ZnInON [Pmc21]
functional: DFT (r2SCAN)
formation energy per atom: -0.82 eV per atom